Simulation summary

dissociative electron ionisation of an isolated AsH<sub>2</sub>(NiPr<sub>2</sub>) molecule into AsH(NiPr<sub>2</sub>)⁺, atomic hydrogen and 2 outgoing electrons was studied in r2SCAN-D4//ωB97X-D3(BJ) (remark: not checked against measurements), where its thermochemical threshold energy at 0 K equals 9.11 eV.

The Ti–S complex (Ti<sub>Hf</sub>–S<sub>O</sub>) in monoclinic HfO<sub>2</sub> (charge +2, on the O site with 3 Hf at 2.04 to 2.14 Å, atom: Ti with 6 O at 1.94 to 2.19 Å and 1 S at 2.33 Å, part of the defect) was studied in r2SCAN ΔSCF (remark: such values missed their lab check, which had only other elements), where its initial-state part of the Ti 2p shift (relative to Ti on Hf's site at charge 0) equals 0.09 eV.